{"compound": "Rb6W2MoO12", "space_group": "C2/m", "method": "DFT-r2SCAN", "lowest optical vibration at Γ [cm⁻¹]": 13, "highest vibration at Γ, with the longitudinal shift [cm⁻¹]": 938}
{"compound": "TlAgSe", "space_group": "Pnma, No. 62", "method": "r2SCAN+rVV10", "lowest optical vibration at Γ [cm⁻¹]": 24, "top vibration frequency [cm⁻¹]": 162}
{"compound": "Na2O2", "space_group": "Pa-3, No. 205", "method": "r2SCAN+rVV10", "lowest optical vibration at Γ [cm⁻¹]": -111, "highest vibration at Γ, with the longitudinal shift [cm⁻¹]": 892}
{"compound": "spinel Y2CdSe4", "space_group": "Fd-3m", "method": "r2SCAN+rVV10", "lowest optical vibration at Γ [cm⁻¹]": 47, "highest vibration at Γ, with the longitudinal shift [cm⁻¹]": 246}
{"compound": "LiSi5BO12", "space_group": "P21, No. 4", "method": "r2SCAN+rVV10", "lowest optical vibration at Γ [cm⁻¹]": 61, "highest vibration at Γ, with the longitudinal shift [cm⁻¹]": 1216}
{"compound": "BaMgHF3", "space_group": "Cmc21, No. 36", "method": "r2SCAN+rVV10", "lowest optical vibration at Γ [cm⁻¹]": 64, "highest vibration at Γ, with the longitudinal shift [cm⁻¹]": 1303, "mean frequency of the polar vibrations [cm⁻¹]": 105}
{"compound": "KInTe2", "space_group": "I4/mcm, No. 140", "method": "r2SCAN+rVV10", "lowest optical vibration at Γ [cm⁻¹]": 52, "top vibration frequency [cm⁻¹]": 190}
{"compound": "delta-Cd(IO3)2", "method": "r2SCAN+D4", "lowest optical vibration at Γ [cm⁻¹]": 38, "highest vibration at Γ, with the longitudinal shift [cm⁻¹]": 794, "least principal static permittivity": 9.66}
{"compound": "P2S3", "space_group": "C2, No. 5", "method": "r2SCAN+D4", "lowest optical vibration at Γ [cm⁻¹]": 58, "highest vibration at Γ, with the longitudinal shift [cm⁻¹]": 513}
{"compound": "RbIO2F2", "space_group": "Pca21", "method": "r2SCAN+rVV10", "lowest optical vibration at Γ [cm⁻¹]": 17, "highest vibration at Γ, with the longitudinal shift [cm⁻¹]": 850, "mean frequency of the polar vibrations [cm⁻¹]": 85}
{"compound": "Mg(ClO2)2", "space_group": "P-1, No. 2", "method": "r2SCAN+rVV10", "lowest optical vibration at Γ [cm⁻¹]": 91, "highest vibration at Γ, with the longitudinal shift [cm⁻¹]": 947}
{"compound": "SrCaIBr3", "space_group": "P21", "method": "r2SCAN+rVV10", "lowest optical vibration at Γ [cm⁻¹]": 33, "highest vibration at Γ, with the longitudinal shift [cm⁻¹]": 228, "mean frequency of the polar vibrations [cm⁻¹]": 70}